According to GGA-PBE, the (11-20) surface plane of SnSi2Ge3 (space group P3m1) (6.2 Å film, hydrogen-capped) has an EA of 3.4 eV.
According to GGA-PBEsol, the (110) surface of Si (space group C2/m) (6.5 Å film, hydrogen-capped) has an EA of 3.1 eV.
According to rVV10, the (101) surface plane of stishovite (silicon dioxide) (space group P4_2/mnm) (4.5 Å film) has an EA of 2.5 eV. In experiments on SiO2 (amorphous), the electron affinity is 0.9 eV (298 K).
According to HSE06@PBE, the (001) surface of rock-salt SrO (space group Fm-3m) (10.4 Å film) has an EA of 1.1 eV. As measured, SrO (Fm-3m) has an electron affinity of 1 eV.
According to MS2, the (010) surface plane of GaAl2As2P (space group Cm) (10.0 Å film) has an EA of 4.4 eV.
At the GGA-PBEsol level, the (11-20) surface plane of In2GaSb3 (space group P3m1) (9.0 Å film) shows an EA of 4.0 eV.
According to GGA-PBE, a 2D sheet of Mo2Se3Te (space group Pmc2_1) (2 layers) (remark: doubtful) has an EA of 3.6 eV.
At the GGA-PBEsol level, the (110) surface plane of Mg3Zn2O5 (space group I4/mmm) (8.5 Å film) shows an EA of 2.8 eV.